Task: estimate the hybrid DFT (HSE06) result for BaSrHfSe4 (Pm) (remark: doubtful: the cell and its end members may not have kept one structure).
Answer: excess enthalpy over a mechanical mixture of P21/m Ba₂HfSe₄ and P21/m Sr₂HfSe₄ 10.39 meV per atom